[r²SCAN] α-cristobalite SiO2(101) with 4.9 single silanols per nm², then modified (added HCl: 1.2 per nm²), recoil ejection of H2O from the surface, kick along the outward normal to the group H2O as a whole, which has 1 O-Si bond to the surface and whose O lies 1.40 Å below the highest atom, 1.63 nm² cell at 0 K: oxygen–silicon bond length to the surface before the kick = 1.65 angstrom, mean r(O-H) in the group before the kick = 1.12 angstrom, net Bader charge on the group before the kick = -0.14 e, initial Bader charge of the O recoil atom = -1.48 e, average Bader charge on the bonded Si neighbours prior to recoil = 3.23 e
[rev-vdW-DF2] a 4-atom Bi cluster on hydroxylated α-Al2O3(0001), with 15.3 bridging OH per nm², lowest form found, unreacted with the surface (remark: the same calculation in r2SCAN+rVV10 missed its lab check): island binding energy per atom with respect to well-separated adatoms (> 0 if bound) = 1.89 eV, dissociation energy for loss of one atom as an isolated adatom = 3.02 eV, binding energy per atom relative to free atoms (positive = bound) = 2.41 eV, dissociation energy into adsorbed 2-atom and 2-atom clusters = 2.61 eV
[r2SCAN-D4//ωB97X-D3(BJ)] vapor-phase ligand metathesis of HfHI3 with BH3 giving HfH2I2 and BH2I (remark: not checked against measurements): ΔH_rxn at 298 K = 123.7 kJ mol⁻¹
[r²SCAN] Mo2C [Pbcn, #60], interstitial gallium atom: Ga Bader charge = -0.10 e, local magnetic moment on Ga = 0 Bohr magnetons, relaxation volume ΔV_rel = 15.2 Å³, closest Ga-C contact = 2.36 angstrom, closest Ga-Mo contact = 2.37 angstrom
[rev-vdW-DF2] the reaction SiCl4* → SiCl3* + Cl* on Ni/Si-terminated NiSi(111) precovered with 7.8 Ni per nm², 1.16 nm² cell (remark: DFT didn't follow the whole path): TS Si···Cl distance (bond cleavage) = 2.10 angstrom, magnitude of the TS imaginary frequency with the slab atoms held fixed = 89 cm⁻¹, net QTAIM charge on the adsorbate in the transition state = -0.12 e, zero-point energy correction to the forward activation energy = -0.01 eV
[HSE06] V_O near the a-La2O3/a-HfO2 interface, d = 4.1 Å from interface 2 into a-HfO2, local coordination 3 × Hf (remark: one site in one model; a nearby site is lower; a lower state of another sort isn't counted; a lower structure may be missing; this method missed its lab check): E(+2/+1) − E_V, with E_V of amorphous La2O3 = 2.86 eV, thermodynamic transition level (+2/+1), energy below the conduction band minimum of amorphous La2O3 = 1.87 eV, E(+2/+1) − E_V, with E_V of amorphous HfO2 = 3.60 eV, thermodynamic transition level (+2/+1), energy below the conduction band minimum of amorphous HfO2 = 1.95 eV
[r²SCAN] Ru2Si [Pnma, #62], free-standing wire, 0.93 nm across and running along [010],, 21-atom Ru14Si7 repeat unit (remark: magnetic here, unlike the bulk, perhaps spuriously; functionals differ widely on its moments; another spin state competes): maximum atomic magnetic moment = 1.41 Bohr magnetons, minimum local magnetic moment (negative if antiparallel to the largest) = -0.34 Bohr magnetons, sum of local magnetic moments per 21-atom cell = 4.12 Bohr magnetons
[r2SCAN+rVV10 on r2SCAN geometries] Nb interstitial in a-Si3N4, net charge +3, Fermi energy at midgap, cell average over ground-state sites (remark: not checked against measurements; a learned potential made the glass; the guest binds to a flaw of the glass in some cells): E_sol (ref. bulk Nb) = 2.99 eV, incorporation energy relative to an isolated Nb atom = -3.77 eV
[ωB97M-V/SMD//B3LYP-D4] the intermediate in the aqueous cleavage of the Si-O bond of SiH3-OH by OH⁻, 3 further explicit waters, etchant at 1 mol/L, associative path; at this point: adduct: Si-O Wiberg bond order (bond to the leaving group) = 0.49, intrinsic atomic orbital (IAO) charge on the Si center = 1.02 e, IAO-derived partial atomic charge on the O being displaced = -0.93 e
[HSE06] O vacancy with added 2 H near the interface of SiO2 on Si(001) (model 2), distance from interface 1 into the amorphous SiO2: 5.2 Å (remark: one site in one model; not checked against measurements): passivation reaction energy referenced to molecular H2 (E_F at Si mid-gap, negative = exothermic) = -1.40 eV
[DD-PBE0 on HSE06 geometries] monoclinic HfO2, tin replacing hafnium neighboring silicon replacing hafnium, charge +1, spin 1/2, about C1 symmetry, nucleus: Hf with 7 O at 2.02 to 2.31 Å, 2.14 Å from the atom with the most spin: spin-up minus spin-down electron count in the atom's Voronoi cell = -0.005 electrons
[r²SCAN] TiC [Fm-3m, #225], solute Fe atoms, Δμ_i ≤ 0 and vacancy E_f ≥ 0 as the only bounds on the rich limits, no limits from other compounds (remark: this method missed its lab check; this route is in doubt): Ti-rich equilibrium activation enthalpy of diffusion via V_Ti, with its most stable site as the zero of energy = 10.63 eV, activation energy for C-vacancy-mediated diffusion at equilibrium under Ti-rich conditions, referenced to the most stable site = 3.82 eV, activation energy for Ti-vacancy-mediated diffusion at equilibrium under C-rich conditions, referenced to the most stable site = 9.84 eV, C-rich equilibrium activation enthalpy of diffusion via V_C, with its most stable site as the zero of energy = 6.22 eV
[ωB97M-V/SMD//B3LYP-D4] aluminum silicate model compound Si(OH)3-OAl(OH)2(H2O) undergoing neutral Si–O hydrolysis in aqueous medium, neat H₂O, associative path, 3 added explicit H₂O (remark: this method missed its lab check; the change with temperature is unreliable; the metal has fewer neighbors than in many solids, so may react far more easily than its film; the metal may hold too few waters; forms with a further bridge, which can be much lower, were left out): free energy of activation ΔG_act (80 °C, max. rise from reactants or any prior minimum) = 71.9 kJ mol⁻¹, common logarithm of the transition-state theory (TST) rate per bond per second in pure water at 80 °C = 2.2, free energy of activation ΔG_act (160 °C, max. rise from reactants or any prior minimum) = 81.2 kJ mol⁻¹, common logarithm of the transition-state theory (TST) rate per bond per second in pure water at 160 °C = 3.2
[HSE06] a Si vacancy with added 3 H near the interface of HfO2/SiO2 on Si0.75Ge0.25(001) strained to Si, 3.1 Å into the Si0.75Ge0.25 from interface 1, the upper (001) face of Si0.75Ge0.25 against SiO2 (remark: one site in one model; not checked against measurements): binding energy (positive if bound) relative to 3 separate atoms of interstitial H 6.6 Å into the Si0.75Ge0.25 (Fermi level at the VBM of Si0.75Ge0.25) = 5.76 eV
[DD-r2SCAN] wurtzite GaN [P63mc], Ge on Ga's site next to a vacancy of Ga, net spin 2 μB at charge 0 and 1 μB at charge -1: configuration-coordinate difference ΔQ between the q = 0 and q = -1 equilibrium geometries = 1.68 amu^½ Å, ΔR_max between charge states 0 and -1 = 0.11 angstrom
[LAK on r2SCAN geometries] amorphous ternary oxide containing indium and zinc in a mole ratio of 1 to 2, In atom (bonded to 5 O; to 6 O without the defect; 2.28 Å from the defect) at an O vacancy holding one H (charge -1; as H on metal; the missing O was bonded to 1 In and 3 Zn; nearest metals Zn at 1.9 Å, Zn at 2.1 Å, In at 2.3 Å, Zn at 2.4 Å and Zn at 2.8 Å) (remark: such values missed their lab check, which had only other elements; a learned potential made the glass; it may ionize in a larger cell; metals trap two of the electrons, and in HSE06 such forms are almost never as stable as charge +1): ¹¹⁵In quadrupole coupling C_Q (eQV_zz/h) = 311 MHz
[r2SCAN+rVV10] initially clean Ag(100) after adsorption of 18.1 F atoms per nm², reaction HF(g) → F(surface) + 1/2 H2(g), A = 1.33 nm² per surface cell (remark: this method missed its lab check; a rebuilt layer, which a real surface needn't reach): average reaction energy from zero to this coverage = 0.15 eV
[r²SCAN] amorphous-phase Ga2O3, Ga atom (with a share of the trapped electrons; neighbours O at 1.93, 1.99, 2.00 and 2.01 Å; nearest metal Ga at 2.54 Å; 2.54 Å from the defect) at interstitial H (charge -1; as a hydroxyl; nearest metals Ga at 2.4 Å, Ga at 2.5 Å, Ga at 2.7 Å, Ga at 2.7 Å and Ga at 2.8 Å) (remark: not checked against measurements; a learned potential made the glass; metals trap two of the electrons; without the cell's charged background, about 0.2 eV higher per unit of positive charge; with the core hole its sign may differ): Ga 1s binding energy shift without final-state effects, relative to the Ga average in the defect-free film = -0.07 eV, initial-state ΔBE(Ga 1s) vs. the same atom without the defect = -0.27 eV
[HISS] C on Hf's site near the interface of monoclinic HfO2(001) on amorphous SiO2, 0.4 Å from interface 2 on the m-HfO2 side, 7-fold O-coordinated site (remark: one site in one model; includes a wider rearrangement of the stack; its depth differs with its charge; the same calculation in HSE06 missed its lab check): CTL (0/-2) relative to the m-HfO2 VBM = 5.23 eV
[ωB97M-V/SMD//B3LYP-D4 with no outer waters] the aqueous equilibrium [TaO(OH)3(H2O)2] + C5H9NO4 ⇌ [Ta(C5H8NO4)(OH)4(H2O)] + H2O, ligand, in any protonation state: L-glutamate (remark: not checked against measurements, and ωB97M-V/SMD's mean absolute error on binding constants is 9.3 log units): decadic logarithm of K_eq at 25 °C = 3.5, ΔG°_rxn(25 °C) = -20.0 kJ mol⁻¹
[TASK on r2SCAN geometries] Si3Ge (P-4m2) doped with manganese to 7.5×10²⁰ cm⁻³ (6.25% of the germanium sites), atomically ordered alloy, neutral dopants on a regular lattice, r2SCAN cell of the dopant-free crystal, SOC off (remark: not checked against measurements; its carriers are neither clearly free nor bound; the valence band edge is ill-defined): majority-spin VB edge shift (doped − undoped), lowest split level = -0.517 eV, spectral weight of the lowest component of the split valence band maximum in the majority-spin channel = 41 %, ΔE on doping, 2nd-lowest split VBM level (majority spin) = 0.609 eV, share of the valence-band-edge spectral weight in its second-lowest split component (majority spin) = 56 %
[ωB97M-V/SMD//B3LYP-D4] hydrolytic cleavage of the zirconium–oxygen bond of the ZrO2 model compound Zr(OH)3-OZr(OH)3 facilitated by aqueous NH3, reactants plus 3 explicit H2O, etchant conc. 1 M, hydrolysis route (remark: this method missed its lab check; in ωB97M-V/SMD it lies below a neighboring minimum, so is no barrier from that side; includes the metal's uptake of water; the metal may hold too few waters; forms with a further bridge, which can be much lower, were left out): Gibbs free energy of activation for Zr–O bond cleavage at 25 °C relative to the separated reactants = -49.3 kJ mol⁻¹
[HSE06] substitutional CH on the Se site in freestanding single-layer 1T-HfSe2 (remark: such sites, shapes and spins missed their lab check): total spin magnetisation (q = +1) = 0.0 Bohr magnetons, total spin magnetisation (q = -1) = 0.0 Bohr magnetons
[G0W0@ωB97X-D3(BJ)//ωB97X-D3(BJ)] gaseous IrCl2Br, name: bromodichloroiridium (remark: not checked against measurements): IE of occupied level 7, numbered from the top with degenerate levels merged = 11.5 eV, IE of occupied level 8, numbered from the top with degenerate levels merged = 12.1 eV, IE of occupied level 9, numbered from the top with degenerate levels merged = 12.3 eV, IE of occupied level 10, numbered from the top with degenerate levels merged = 12.6 eV, IE of occupied level 11, numbered from the top with degenerate levels merged = 12.7 eV, IE of occupied level 12, numbered from the top with degenerate levels merged = 12.9 eV
[HISS + one-dimensional multiphonon theory with HSE06 coupling] Si, interstitial oxygen atom neighboring an interstitial fluorine atom, spin-polarized, total moment 0 μB at charge state +1 and 1 μB at charge state 0 (remark: one charge is never the lowest (negative U); such values missed their lab check badly, and real capture can be far faster): hole capture cross-section σ_p at 300 K via direct multiphonon emission, defect charge q = 0 before capture = 3.9e-22 cm²
[r2SCAN+rVV10] parallel bilayer of GaSe-type AlS midway between AbbA BccB and AbbA CaaC stacking, anion positions in capital letters, lowest atomic plane first (remark: not checked against measurements): energy difference ΔE from the AbbA BccB stacking order = 11.37 meV per unit cell, interlayer spacing d (between the facing atomic planes) = 3.365 angstrom
[HSE06 ΔSCF] SiO2 on 4H-SiC(1-100), O atom (bonded to 1 C at 1.52 Å and 2 Si at 1.83 to 1.91 Å; 4.5 Å from the defect's centre; 1.0 Å into the amorphous SiO2 from the interface) at an O vacancy (charge +2; 0.3 Å into the amorphous SiO2 from the interface) in a stack (remark: atoms' shifts narrowly missed their lab check; one small model of the interface): XPS binding-energy shift of O 1s from the same atom's defect-free value = 2.64 eV
[rev-vdW-DF2] elementary step *SiClI2 → *SiI2 + *Cl on tetragonal-phase MoSi2(110) with mixed Mo/Si termination (remark: this method missed its lab check): forward barrier E_a,fwd, referenced to the adsorbed reactant = 0.52 eV
[rev-vdW-DF2] Al-terminated NiAl(100) with an adlayer of CH, lateral cell area: 1.0 nm²: work function for an areal density of 1.0 adsorbates per nm² = 4.09 eV, average QTAIM (Bader) charge per adsorbate at 1.0 nm⁻² = -2.15 e, work function for an areal density of 4.0 adsorbates per nm² = 3.79 eV, average QTAIM (Bader) charge per adsorbate at 4.0 nm⁻² = -2.15 e, work function for an areal density of 8.0 adsorbates per nm² = 3.67 eV, average QTAIM (Bader) charge per adsorbate at 8.0 nm⁻² = -2.08 e
[r2SCAN on r2SCAN+rVV10 geometries] bare CoSi2(111) slab whose topmost trilayer is Si–Co–Si, intact adsorbed HfI4, adsorbed at a surface density of 0.91 × 10¹⁴ per cm² (remark: at best metastable, as a reacted form is lower): work function with the adsorbate present = 4.99 eV
[binary-encounter-Bethe (BEB) theory on G0W0 levels//ωB97X-D3(BJ)] gaseous MnO2Cl, name: chlorodioxomanganese (remark: not checked against measurements; a ground state's spin is unsure): electron-impact ionisation rate coefficient for Maxwellian electrons at kT = 2 eV = 1e-16 m³/s, electron-impact ionisation rate coefficient for Maxwellian electrons at kT = 3 eV = 1.1e-15 m³/s, electron-impact ionisation rate coefficient for Maxwellian electrons at kT = 5 eV = 9.1e-15 m³/s, electron-impact ionisation rate coefficient for Maxwellian electrons at kT = 10 eV = 5.5e-14 m³/s
[transition-state theory on PBEsol] a single Nb adatom at a B step (with a triangular microfacet) of Ru(0001) (remark: the same calculation in r2SCAN+rVV10 missed its lab check on barriers): step-edge diffusion hop rate per path along the lower side of the step at 25 °C = 1500 s⁻¹, step-edge diffusion hop rate per path along the lower side of the step at 100 °C = 100000 s⁻¹, step-edge diffusion hop rate per path along the lower side of the step at 250 °C = 1.3e+07 s⁻¹, step-edge diffusion hop rate per path along the lower side of the step at 400 °C = 1.9e+08 s⁻¹